First-principles data

compound	symmetry	system	method	largest shift of a host atom [Å]
Cd3S2Se	P3m1	neutral Ne interstitial, 54-atom cell	r²SCAN	0.096
rock salt SnTe	-	neutral Li at an interstitial site (Li(i)), 32-atom simulation cell	r²SCAN	0.300